compound; space group; case; theory; remark; result
Ga2AlAs3; Imm2; +0.8% uniaxial strain along [010]; GGA-PBE; -; "hole mass (harmonic mean over directions) 0.104 m_e; energy relative to the unstrained cell 0.473 meV/atom; uniaxial stress, positive in tension 0.815 GPa"
TiGeN₂O; Cc; +2.25% [001]/[100] shear strain; r²SCAN; -; "hole mass (harmonic mean over directions) 2.056 m_e; energy relative to the unstrained cell 0.628 meV/atom; shear stress 0.581 GPa"
W₂Mo₂S₅Se₃; Pm; +2.4% uniaxial deformation along [100], cell otherwise fixed; PBE+D3(BJ); -; "hole mass (harmonic mean over directions) 0.746 m_e; energy relative to the unstrained cell 6.657 meV/atom; uniaxial stress, positive in tension 4.880 GPa"
AlGaP2; P3m1; -; r2SCAN+D3(BJ)-ATM; -; hole mass (harmonic mean over directions) 0.348 m_e
Li₄AgF₅; I4/mmm; -; GGA-PBEsol; -; hole mass (harmonic mean over directions) 0.983 m_e
ordered In₀.₇₅Al₀.₂₅N; Pm; -; GGA-PBEsol; -; hole mass (harmonic mean over directions) 0.162 m_e
ordered AlAs₀.₅Sb₀.₅; F4̄3m; (001) biaxial strain, ε = -1.5%; GGA-PBE; -; hole mass (harmonic mean over directions) 0.195 m_e
HfSnGe2O8; I-4; -; r²SCAN; doubtful; hole mass (harmonic mean over directions) 4.881 m_e